Simulation summary

- orthorhombic Fe2Pd5Au (Pbam), neutral Pd vacancy (V_Pd) (site 1 of 3), 32-atom cell, from the pure elements: DFT (PBEsol) E_form 1.67 eV
- Zn2ZrGe2 (Cmcm): DFT (r2SCAN) cell parameter a 3.812 Å, lattice constant b 22.75 Å, cell parameter along the c axis 3.816 Å, ρ_calc 7.371 g cm⁻³, ⟨d_NN⟩ 2.679 Å, shortest interatomic distance d_min 2.630 Å
- orthorhombic In2Al3As3Sb2 (Imm2), neutral As vacancy (V_As) (site 1 of 3), 50-atom cell, from the pure elements: AM05 (remark: doubtful: it includes the strain energy of another functional's geometry) E_form 2.68 eV
- tetragonal Sc5GeS4(100) (I4/m), 8.2 Å film: DFT (PBEsol) electronic density of states near the Fermi level (within about 0.2 eV) 0.436 states/eV per atom
- Rb2NaInI4 (P2/m), Zn substituting for In, 1 in 4: DFT (LDA) total magnetic moment per cell 1 Bohr magnetons, maximum atom-resolved spin moment 0.450 Bohr magnetons
- trigonal discandium carbide (P-3m1), Co substitutional on Sc (Co_Sc), 1 in 18: DFT (r2SCAN) electronic density of states near the Fermi level (within about 0.4 eV) 0.691 states/eV per atom
- monoclinic Zr3W3C5 (Cm): DFT (r2SCAN) electronic density of states near the Fermi level (within about 0.4 eV) 0.360 states/eV per atom
- Pb2CdSeTe2 (P3m1): DFT (PBEsol) Hill-averaged shear modulus G_H 19.39 GPa, aggregate Young's modulus Y (VRH) 51.67 GPa, elastic stiffness constant C11 74.20 GPa, elastic stiffness constant C12 38.68 GPa, elastic stiffness constant C13 41.35 GPa
- HfGe2SiO8 (C2/m), neutral Si-on-Ge antisite, 24-atom cell, from the pure elements: hybrid DFT (HSE06) E_form -2.64 eV
- WPt9Cu2 (P4/mmm), neutral Pt vacancy (site 1 of 4), 48-atom cell: DFT (r2SCAN) electronic density of states near the Fermi level (within about 0.4 eV) 0.857 states/eV per atom
- trigonal La2Ir (P-3m1): DFT (r2SCAN) cell parameter a 4.249 Å, cell parameter along the c axis 6.832 Å
- Mg3RhAg2 (P4/mmm), In substituting for Mg (13-fold site), 1 in 12: DFT (r2SCAN) electronic density of states near the Fermi level (within about 0.4 eV) 0.274 states/eV per atom
- Pb2SSe (I41/amd): DFT (PBEsol) volume 27.1 Å³/atom
- triclinic CoIrSb2O8 (P-1): DFT (PBEsol) electronic density of states near the Fermi level (within about 0.4 eV) 0.499 states/eV per atom
- CdI2, neutral I vacancy in a sheet, 36-atom cell, I-rich: DFT (PBEsol) E_form 2.63 eV
- monoclinic yttrium oxyorthogermanate (C2/c), C substitutional on O (C_O) (site 5 of 5), 1 in 20: DFT (r2SCAN) total magnetic moment per cell 2 Bohr magnetons, maximum atom-resolved spin moment 1.042 Bohr magnetons